Computed values

crystal	system	method	remark	Fermi energy relative to the Si VBM at which charge states +1 and 0 are equally stable [eV]
an O vacancy with added N near the interface of SiO2 on Si(001) (model 3)	1.8 Å into the amorphous SiO2 from interface 1	DFT (r2SCAN)	one site in one model; includes a wider rearrangement of the stack; the defect moves or rebonds away from this site; its depth differs with its charge; the same calculation in HSE06 missed its lab check	0.21